Computed values

r²SCAN predicts that tetragonal YAuIn5 in No. 123 has an intrinsic resistivity at 300 K of 22.0 uOhm cm.

GGA-PBEsol predicts that CdMgSeTe in I212121 has an E_form of -0.73 eV per atom.

BEEF-vdW gives cubic TiCr2Mn in No. 216 an E_form of -0.07 eV per atom.

EAM (force field) gives tetragonal PtAu4 in No. 87 (remark: without LO-TO splitting) a maximum zone-center phonon frequency (no LO-TO splitting) of 130 cm⁻¹.

SevenNet-0 (machine-learned potential) predicts that Mg2Cd3Se3Te2 in R3m (-1.2% uniaxial strain along [0001]) has an energy relative to the unstrained structure of 0.668 meV per atom and an applied uniaxial stress (σ > 0 for tension) of -0.564 GPa.

GGA-PBEsol predicts that CaRh3Sn2 in P6mm (remark: without LO-TO splitting) has a maximum zone-center phonon frequency (no LO-TO splitting) of 253 cm⁻¹.

r2SCAN+D3(BJ)-ATM predicts that tetragonal KLiZnTe2 in No. 119 has an average volume per atom of 27.9 A^3/atom.

DFT-LDA predicts that orthorhombic FeGa in No. 63 (remark: not the ground state; doubtful: it includes the strain energy of another functional's geometry) has an E_form of 0.01 eV per atom.